With PBEsol ΔSCF on r2SCAN+rVV10 geometries, we obtain for a C atom (in C12H33HfN4; bonded to 3 H and N; 1.6 Å above the adsorbate-free surface's top heavy atom; one of 2 alike) of reacted Hf(NEtMe)4 (turned into C12H33HfN4 (with H from the slab, on O)) on α-quartz SiO₂(0001) with a geminal silanol surface concentration of 9.7 × 10¹⁴ cm⁻² (coverage 0.70 per nm²) (remark: not checked against measurements; other products may be lower) a change in C 1s binding energy from its value for C bonded to 3 H and one N in tetrakis(ethylmethylamido)hafnium(IV) vapour of -0.61 eV.